At the DFT-r2SCAN level, CdF6Rh (space group R-3, no. 148) shows an E_f of -2.01 eV per atom.

At the DFT-r2SCAN level, EuGa2O8Si2 (space group P-3, no. 147) (temperature: 600 K) shows a median mean free path of heat-carrying phonons of 7.9 nm, a median speed of heat-carrying phonons of 2.4 km s⁻¹ and a κ-weighted median phonon relaxation time of 3.0 ps.

At the DFT-r2SCAN level, KLiS (space group P4/nmm) (at 300 K) shows a phonon frequency below which 50% of the heat is carried of 65 1/cm and a phonon frequency below which 90% of the heat is carried of 167 1/cm.

At the DFT-r2SCAN level, GeIn2MgN4 (space group I-42m, no. 121) (temperature: 600 K) shows a lattice contribution to the thermal conductivity of 26 W/m·K, an isotopically pure lattice thermal conductivity of 27 W/m·K, a polycrystalline lattice thermal conductivity (100 nm grain size) of 12 W/m·K, a phononic thermal diffusivity of 9.4 mm²/s, a C_V/V of 2.79 MJ/(m³ K) and a heat-capacity-weighted phonon–phonon linewidth in per cent of frequency of 0.97.

At the DFT-r2SCAN level, wurtzite zinc sulphide (space group P63mc, no. 186) shows a specific isochoric heat capacity c_v at T = 298 K of 0.462 J g⁻¹ K⁻¹.

At the DFT-r2SCAN level, CuLuO2 (space group P63/mmc, no. 194) (temperature: 600 K) shows a lattice thermal conductivity along the a axis within a single 100 nm grain of 5.1 W/m·K, a κ_L along b in a single 100 nm grain of 5.1 W/m·K and a phonon thermal conductivity in the c direction inside one 100 nm grain of 5.3 W/m·K.

At the DFT-r2SCAN level, F10Sr3Zr (space group Cmcm, no. 63) shows a Zr–F nearest-neighbor distance of 2.03 Å and a Sr–F nearest-neighbor distance of 2.46 Å.

According to DFT-r2SCAN, O5Pb3Ti (space group P21, no. 4) (temperature: 300 K) has a median mean free path of heat-carrying phonons of 18 nm, a median speed of heat-carrying phonons of 1.5 km s⁻¹ and a κ-weighted median phonon relaxation time of 12 ps.